r2SCAN gives Ca$_{3}$AgO$_{4}$ (space group Cmmm) a density of 4.48 g/cm³.

r2SCAN predicts that RbAgF$_{3}$ (space group I4/mcm) has a density of 5.03 g/cm³.

r2SCAN+U predicts that ZrGeMoO$_{6}$ (space group P4$_{2}$nm) has a density of 5.85 g/cm³.

r2SCAN gives YAg (space group Cmcm) (remark: elastically unstable) a density of 6.63 g/cm³.

r2SCAN+rVV10 predicts that PdO2 (space group Cmce) (remark: elastically unstable) has a density of 6.65 g/cm³. Experiment gives PdO2 (rutile, P42/mnm) a density of 7.44 g/cm³ (powder, pycnometric).

r2SCAN predicts that AgTa2O6 (space group C2/m) has a density of 8.04 g/cm³.

r2SCAN gives Ca$_{2}$CuIrO$_{6}$ (space group P2$_{1}$/c) (remark: elastically unstable) a density of 6.31 g/cm³.

r2SCAN+U predicts that FeSbO2 (space group R-3m) has a density of 6.32 g/cm³.

r2SCAN gives Ca2Ni4SnSb3 (space group P-4m2) a density of 6.78 g/cm³.

r2SCAN+U predicts that Ag$_{2}$CrF$_{6}$ (space group P4$_{2}$/mnm) has a density of 5.01 g/cm³.

r2SCAN gives Ag$_{2}$AlGeS$_{4}$ (space group I$\bar{4}$) a density of 4.11 g/cm³.

r2SCAN+U+rVV10 predicts that Mn(BF$_{4}$)$_{2}$ (space group C2/m) (remark: elastically unstable) has a density of 3.12 g/cm³.

r2SCAN predicts that MgSc$_{2}$Se$_{4}$ (space group I$\bar{4}$2d) has a density of 4.30 g/cm³.

r2SCAN gives ordered Ba$_{0.4}$Sr$_{0.4}$Ca$_{0.2}$ (space group Immm) a density of 2.86 g/cm³.

r2SCAN+rVV10 gives Sr$_{2}$Pd$_{4}$InBi$_{3}$ (space group P$\bar{4}$m2) a density of 9.12 g/cm³.

r2SCAN gives InRh$_{5}$S$_{8}$ (space group F$\bar{4}$3m) a density of 5.80 g/cm³.

r2SCAN predicts that Ba$_{3}$ZrRu$_{2}$O$_{9}$ (space group P6$_{3}$/mmc) has a density of 6.77 g/cm³.

r2SCAN+U gives NbWO$_{5}$ (space group C2/c) a density of 6.91 g/cm³.

r2SCAN gives KY(BH$_{4}$)$_{4}$ (space group Cmcm) a density of 1.24 g/cm³.

r2SCAN predicts that orthorhombic Na2HoMoO4(PO4) (space group Ibca) has a density of 4.19 g/cm³.

r2SCAN gives La$_{3}$NiGa$_{3}$ (space group C2/m) (remark: elastically unstable) a density of 6.58 g/cm³.

r2SCAN gives Zr2TiAg2 (space group Cmmm) a density of 7.35 g/cm³.

r2SCAN+rVV10 predicts that CuRh2F11 (space group Iba2) has a density of 4.15 g/cm³.

r2SCAN+rVV10 predicts that Na$_{4}$LiCe$_{3}$Se$_{8}$ (space group R$\bar{3}$m) has a density of 4.65 g/cm³.

r2SCAN+U gives Sr$_{2}$CoOsO$_{6}$ (space group P$\bar{1}$) a density of 7.03 g/cm³.

r2SCAN+rVV10 predicts that Ag2BiGeS4 (space group Pmn21) (remark: elastically unstable) has a density of 5.60 g/cm³.

r2SCAN predicts that ordered Ba$_{0.1875}$Sr$_{0.0625}$Ca$_{0.75}$ (space group P4/mmm) has a density of 2.12 g/cm³.

r2SCAN gives Ag$_{3}$ZnGa$_{12}$ (space group P4/mmm) a density of 7.29 g/cm³.

r2SCAN+rVV10 gives Ba2Pd3ZnSb4 (space group P-4m2) a density of 7.80 g/cm³.

r2SCAN+rVV10 predicts that Bi$_{3}$InTe$_{4}$ (space group Pm) has a density of 7.67 g/cm³.

r2SCAN predicts that La2Ag3AuZn4 (space group P-4m2) (remark: elastically unstable) has a density of 8.42 g/cm³.

r2SCAN gives B2 TiRh (space group Pm-3m) (remark: elastically unstable) a density of 8.48 g/cm³. In the lab, TiRh (phase not stated) shows a density of 8.31 g/cm³.